r²SCAN run on reduced-density amorphous InGaZnO4 (ρ = 5.53 g cm⁻³), 17 O atoms (those within 4 Å of the defect) at an O vacancy holding one H (charge -1; as H on metal; the missing O was bonded to 2 In and 1 Zn; nearest metals Zn at 1.7 Å, In at 1.7 Å, In at 2.3 Å, Zn at 3.2 Å and In at 3.3 Å) (remark: not checked against measurements; a learned potential made the glass; metals trap two of the electrons, and in HSE06 such forms are almost never as stable as charge +1; without the cell's charged background, about 0.2 eV higher per unit of positive charge) finished: mean initial-state O 1s binding-energy shift (relative to the same atoms without the defect) = -0.19 eV
r²SCAN run on amorphous In-Ga-Zn oxide (In:Ga:Zn = 1:3:2), 10 non-hydroxyl O atoms (those within 4 Å of the defect) at interstitial H (charge -1; as a hydroxyl; nearest metals Ga at 2.4 Å, Ga at 2.4 Å, In at 2.6 Å, In at 2.6 Å and Ga at 3.0 Å) (remark: not checked against measurements; a learned potential made the glass; it may ionize in a larger cell; metals trap two of the electrons, and in HSE06 such forms are almost never as stable as charge +1; without the cell's charged background, about 0.2 eV higher per unit of positive charge) finished: mean initial-state O 1s binding-energy shift (relative to the same atoms without the defect) = -0.24 eV
r²SCAN run on amorphous 4:1:1 indium-gallium-zinc oxide, 16 O atoms (those within 4 Å of the defect) at an O vacancy holding two H (charge 0; as two H on metals; the missing O was bonded to 4 In; nearest metals In at 2.2 Å, In at 2.2 Å, In at 2.2 Å, In at 2.3 Å and In at 3.7 Å) (remark: not checked against measurements; a learned potential made the glass; includes a lasting rearrangement of the glass) finished: mean initial-state O 1s binding-energy shift (relative to the same atoms without the defect) = -0.07 eV
r²SCAN run on amorphous 1:2:1 indium-gallium-zinc oxide, 12 non-hydroxyl O atoms (those within 4 Å of the defect) at interstitial H (charge +1; as a hydroxyl; nearest metals Zn at 2.4 Å, Ga at 2.4 Å, In at 2.4 Å, Ga at 2.8 Å and In at 2.8 Å) (remark: not checked against measurements; a learned potential made the glass; without the cell's charged background, about 0.2 eV higher per unit of positive charge) finished: mean initial-state O 1s binding-energy shift (relative to the same atoms without the defect) = 0.15 eV